Calculated properties

formula	symmetry	case	functional	remark	result
SrNiAl2	Cmcm, No. 63	Si incorporated on the Al sublattice, substitution level 1/16	r²SCAN+rVV10	-	substitution energy -0.4 eV
La2Ir4Sn3Ge	P-4m2	neutral Sn vacancy (4-fold site), 30-atom cell, from the pure elements	HSE06 hybrid DFT	doubtful: it includes the strain energy of another functional's geometry	defect formation energy 1.1 eV
KOsOBr4	C2/m, No. 12	two-dimensional crystal, 1-layer	rVV10	-	electron work function 6.5 eV
Pd2Ge	I4/mmm, No. 139	Bi incorporated on the Ge sublattice, substitution level 1/8	GGA-PBEsol	-	density of electronic states g(E) within roughly 0.4 eV on either side of the Fermi level 0.358 states/eV per atom
1T-platinum(IV) selenide	P-3m1, No. 164	-	vdW-DF-cx	-	density of electronic states g(E) within roughly 0.4 eV on either side of the Fermi level 0.278 states/eV per atom
TaSnSSe3	Pm, No. 6	-	rVV10	-	density of electronic states g(E) within roughly 0.2 eV on either side of the Fermi level 0.386 states/eV per atom
SrPt2CuSi2	P-3m1	(10-10) surface, 14.4 Å film	HSE06 hybrid DFT	-	density of electronic states g(E) within roughly 0.2 eV on either side of the Fermi level 0.333 states/eV per atom
FeCo2NiSe6	R3, No. 146	Mn incorporated on the Co sublattice (site 2 of 2), substitution level 1/6	r2SCAN meta-GGA	-	substitution energy -1.7 eV
Lu3ScC3	Cc, No. 9	-	HSE06 hybrid DFT	-	bulk modulus 102 GPa
ordered AgInS0.5Te1.5	C2, No. 5	Bi incorporated on the S sublattice, substitution level 1/4	r2SCAN meta-GGA	-	a-axis lattice constant 14.13 Å; lattice constant b 6.406 Å; cell parameter along the c axis 6.340 Å; average distance from the dopant site to its 4 nearest neighbors 2.847 Å; relative change in volume per atom 2.147 %
TaRuAu	I4mm	(110) surface, 11.7 Å film	LAK	-	electron work function 4.7 eV
TiSn3S6Se2	C2	I substituting for Se, 1 in 4	AM05	doubtful: it includes the strain energy of another functional's geometry	substitution energy -0.4 eV
Fe2NiAs	I4/mmm	(100) surface, 5.2 Å film	r2SCAN meta-GGA	-	magnetization M 1.6 μB per atom
CaMg5Cu2	Immm	(010) surface, 12.3 Å film	GGA-PBEsol	doubtful	density of electronic states g(E) within roughly 0.2 eV on either side of the Fermi level 0.596 states/eV per atom
ordered LaAu2Ga1.5Al0.5	C222, No. 21	Pd incorporated on the Au sublattice (site 2 of 3), substitution level 1/12	HSE06 hybrid DFT	-	substitution energy -0.5 eV
IrCo2	C2/m, No. 12	-	GGA-PBEsol	-	magnetization M 1.0 μB per atom